Formula	Symmetry	System	Method	Remark	Lowest principal value of the saddle's elastic dipole less the ground state's orientation average (positive if it expands the crystal) [eV]	Middle principal value of the saddle's elastic dipole less the ground state's orientation average (positive if it expands the crystal) [eV]	Highest principal value of the saddle's elastic dipole less the ground state's orientation average (positive if it expands the crystal) [eV]
zinc-blende ZnS	F-43m	Cu migration by the vacancy mechanism, path: the lowest for long-range travel, on Zn's site, paired with a vacancy of Zn, charge -3	r²SCAN	the pair may not be bound; not checked against measurements	-3.6	-0.8	2.8
rutile GeO₂	P4₂/mnm, #136	Co diffusing interstitially, path: the lowest for long-range travel along one line, charge +3	PBEsol	a change of spin could lower the barrier; a rival form or path lies close; not checked against measurements	-19.5	5.4	29.2
fluorite CaF₂	-	La diffusing interstitially, path: the lowest for long-range travel, charge +3	HSE06	not checked against measurements	6.6	10.8	12.6
GaP	-	vacancy-mediated Y diffusion on the Ga sublattice, path: the lowest for long-range travel, charge -3	HSE06	not checked against measurements	-7.0	2.9	4.9
Ni	-	vacancy-mediated Co diffusion on the Ni sublattice, path: the lowest for long-range travel	RPBE	a rival form or path lies close; this method missed its lab check	-0.3	-0.3	7.3
rock-salt TaC	-	vacancy-mediated Zr diffusion on the Ta sublattice, path: the lowest for long-range travel	RPBE	a rival form or path lies close; not checked against measurements	2.3	10.6	36.0